| formula | space group | system | theory | remark | smallest-magnitude principal value of the ¹⁷⁷Hf hyperfine tensor [MHz] | intermediate-magnitude principal value of the ¹⁷⁷Hf hyperfine tensor [MHz] | ¹⁷⁷Hf A-tensor eigenvalue of largest magnitude [MHz] |
|---|---|---|---|---|---|---|---|
| monoclinic HfO2 | P21/c | S on O's site next to Ta on Hf's site, charge 0, spin 1/2, on the O site with 3 Hf at a mean 2.08 Å, about C1 symmetry, nucleus: Hf with 7 O at 2.04 to 2.24 Å, 3.35 Å from the atom with the most spin | HSE06 | hardly checked against measurements for such a metal; the isotropic part lacks core polarization | 17.5 | 18.5 | 18.9 |